Calculated properties

HSE06 gives TiIrBi (space group F-43m) a theoretical E_g^dir of 1.38 eV.
r2SCAN predicts that GaDy₃S₆ (space group Cmc2₁) has an atomic volume of 22.7 Å^3/atom.
r2SCAN+rVV10 predicts that Al₂Be₃Na₂F₁₄ (space group P1̄) has a theoretical E_g^dir of 7.87 eV.
r2SCAN, from the optical spectrum predicts that AlB2-type CaGa2 (space group P6/mmm) has a free-carrier plasma frequency ω_p of 4.50 eV.
r2SCAN predicts that FeKSe₂ (space group I4̄2d) has a density of 3.63 g/cm³ and an E_coh of 3.50 eV per atom.
PBEsol gives YIn3Te4 (space group Pm-3m) a logarithmically averaged phonon energy ħω_log of 7.4 meV, a defect-free London length λ_L of 61 nm, a clean-limit coherence length of 606 nm, a relative spread of the superconducting gap Δ_k across the Fermi surface of 38 % and an electron–phonon coupling constant times mean square phonon energy of 48 meV².
r2SCAN predicts that RuCaGe (space group P4/nmm) has a r2SCAN square-wire resistivity ρ (w = 8 nm, T = 300 K) of 56.2 μΩ cm.
r2SCAN predicts that Pt₃Ta₂Se₈ (space group Pbam) has a magnetic moment per atom of 0.00 μB per atom.
r2SCAN gives Li2BaCdSb2 (space group P3m1) a magnetic moment per atom of 0.00 μB per atom.
r2SCAN, averaged at 300 K gives alpha-LiSiON an average hole effective mass of 2.82 m_0.
r2SCAN gives BiAuCa (space group P6₃/mmc) a density of 9.03 g/cm³, a signed distance to the hull of all other phases (positive above) of 91 meV atom⁻¹, an E_coh of 3.32 eV per atom and a total DOS at the Fermi energy of 0.06 per eV per atom.
r2SCAN predicts that NaVMoO6 (space group P3) has a density of 3.95 g/cm³ and an E_coh of 5.44 eV per atom.
HSE06 predicts that Hf₂KN₃ (space group I4/mmm) has an atomic volume of 15.3 Å^3/atom.
r2SCAN gives ZnSrSi (space group P6₃/mmc) an atomic volume of 23.8 Å^3/atom.
r2SCAN gives Th3SnC (space group Cmcm) a heat of formation of -0.49 eV per atom.
PBEsol+U+V predicts that strontium chromite (SrCrO₃) (space group P4/mmm) (element: Cr) has an average Hubbard interaction ⟨U⟩ by the linear-response (LR) method of 7.33 eV, a linear-response inter-site V averaged over the ligands of 1.61 eV and a d character of the VBM (PBEsol+U+V) of 0.0 %.